Calculated properties

[r2SCAN+rVV10] GdSiBr in No. 164: net moment = 0.00 μB/atom
[r2SCAN meta-GGA] RhPd2Cu in No. 160: interband ε2 (0.5 eV) = 104, interband ε2 (0.75 eV) = 73, interband ε2 (1 eV) = 49, interband ε2 (1.25 eV) = 38, interband ε2 (1.5 eV) = 30, interband ε2 (2 eV) = 22
[r2SCAN+rVV10] ordered SrTe0.5Se0.5 in No. 166: mean electron mass = 0.38 m_e
[r2SCAN meta-GGA] AgAu5Zn2 in No. 71: energy of formation = -0.11 eV/atom
[r2SCAN meta-GGA] SrCaMg2F8 in I-4: distance to the next valence band = 0.00 eV
[r2SCAN+rVV10] Ba2NiRhBi4 in No. 38: elastic constant (C11) = 99.5 GPa, elastic constant (C12) = 40.2 GPa, elastic constant (C13) = 46.7 GPa, elastic constant (C22) = 81.9 GPa, elastic constant (C23) = 35.4 GPa, elastic constant (C33) = 93.7 GPa
[r2SCAN meta-GGA] Fr3Mg2H7 in No. 139: energy above hull = 52 meV/atom, density = 5.36 g/cm³, formation energy with spin-orbit coupling = -0.251 eV/atom
[r2SCAN meta-GGA] Mn4Cu2Ga2N in No. 123: shear modulus = 58.1 GPa, Young's modulus = 146 GPa, Poisson ratio = 0.26, density = 7.22 g/cm³, hydrostatic bulk modulus = 101 GPa, universal anisotropy index = 0.13